A Ga atom (bonded to 4 O; 3.49 Å from the defect) at an O vacancy (charge 0; the missing O was bonded to 1 In and 2 Ga; nearest metals Ga at 1.7 Å, Ga at 1.8 Å, In at 2.6 Å, In at 3.2 Å and Zn at 3.5 Å) in amorphous In-Ga-Zn-O (In:Ga:Zn = 2:3:1) was studied in HSE06 on r2SCAN geometries (remark: such values missed their lab check; a learned potential made the glass), where its C_Q(⁷¹Ga) equals 28.3 MHz.
Within LAK on r2SCAN geometries, a Ga atom (bonded to 4 O; 3.68 Å from the defect) at interstitial H (charge -1; as H on metal; nearest metals Ga at 1.6 Å, Ga at 2.0 Å, Ga at 3.1 Å, Ga at 3.6 Å and Ga at 3.6 Å) in glassy Ga$_{2}$O$_{3}$ (remark: such values missed their lab check; a learned potential made the glass; usually not the lowest form at this charge) is found to have a C_Q(⁷¹Ga) of -17.8 MHz.
Within r2SCAN, a Ga atom (bonded to 5 O at 1.84 to 2.27 Å) in amorphous ternary oxide containing indium and gallium in a mole ratio of 1 to 5 (defect-free quenched configuration #5) (remark: such values missed their lab check; a learned potential made the glass; the sign means little, as η is near 1) is found to have a C_Q(⁷¹Ga) of 17.4 MHz and an asymmetry parameter η of the electric field gradient tensor of 1.
Within HSE06 on r2SCAN geometries, a Ga atom (bonded to 5 O; to 6 O without the defect; 2.33 Å from the defect) at an O vacancy holding two H (charge +2; as one H on metal and a hydroxyl; the missing O was bonded to 3 Ga; nearest metals Ga at 2.0 Å, Ga at 2.1 Å, Ga at 2.3 Å, Ga at 2.8 Å and Ga at 3.1 Å) in amorphous ternary oxide containing indium and gallium in a mole ratio of 1 to 2 (remark: such values missed their lab check; a learned potential made the glass) is found to have a C_Q(⁷¹Ga) of -17.3 MHz.
Within LAK on r2SCAN geometries, a Ga atom (bonded to 4 O; 3.41 Å from the defect) at interstitial H (charge -1; as H on metal; nearest metals Ga at 1.6 Å, Ga at 3.3 Å, Ga at 3.4 Å, Ga at 3.5 Å and Ga at 3.5 Å) in amorphous ternary oxide containing gallium and zinc in a mole ratio of 2 to 1 (remark: such values missed their lab check; a learned potential made the glass; usually not the lowest form at this charge) is found to have a C_Q(⁷¹Ga) of -24.8 MHz.
A Ga atom (bonded to 5 O at 1.86 to 2.06 Å) in amorphous Ga-Zn oxide (Ga:Zn = 5:1) (defect-free, quenched sample 5) was studied in HSE06 on r2SCAN geometries (remark: such values missed their lab check; a learned potential made the glass), where its C_Q(⁷¹Ga) equals -8.4 MHz.
A Ga atom (bonded to 4 O; 3.12 Å from the defect) at an O vacancy holding one H (charge -1; as H on metal; the missing O was bonded to 2 Ga and 1 Zn; nearest metals Ga at 1.4 Å, Ga at 2.0 Å, Zn at 2.0 Å, Ga at 3.3 Å and Ga at 3.5 Å) in amorphous Ga-Zn oxide (Ga:Zn = 1:1) was studied in HSE06 on r2SCAN geometries (remark: such values missed their lab check; a learned potential made the glass; metals trap two of the electrons; includes a lasting rearrangement of the glass), where its C_Q(⁷¹Ga) equals 17.2 MHz.
A Ga atom (bonded to 4 O; 3.76 Å from the defect) at an O vacancy holding one H (charge -1; as H on metal; the missing O was bonded to 3 Ga; nearest metals Ga at 1.5 Å, Ga at 2.1 Å, Ga at 2.4 Å, Ga at 3.7 Å and Ga at 3.8 Å) in amorphous In-Ga-Zn-O (In:Ga:Zn = 1:4:1) was studied in r2SCAN (remark: such values missed their lab check; a learned potential made the glass; metals trap two of the electrons, and in HSE06 such forms are almost never as stable as charge +1), where its C_Q(⁷¹Ga) equals -19.3 MHz and its asymmetry parameter η of the electric field gradient tensor equals 0.46.
A Ga atom (bonded to 5 O at 1.87 to 2.01 Å) in amorphous In-Ga-Zn-O (In:Ga:Zn = 2:1:2) (defect-free quenched configuration #7) was studied in r2SCAN (remark: such values missed their lab check; a learned potential made the glass), where its C_Q(⁷¹Ga) equals 12.0 MHz and its asymmetry parameter η of the electric field gradient tensor equals 0.84.